First-principles data

[LAK on r2SCAN geometries] amorphous indium gallium zinc oxide with an atomic ratio of In:Ga:Zn = 1:4:1, Ga atom (bonded to 4 O at 1.82 to 1.88 Å) (the 3rd highest in coupling of 3 such), pristine structure from quench run 6 (remark: such values missed their lab check; a learned potential made the glass): gallium-71 quadrupolar coupling C_Q = -12.7 MHz
[ωB97M(2) with measured sublimation enthalpies] reaction IrCp(CO)2(g) + 1/2 H2(g) → Ir(s) + CpH(g) + 2 CO(g) (remark: the same calculation in ωB97M-V missed its lab check): reaction enthalpy ΔH at T = 298 K = 1.57 eV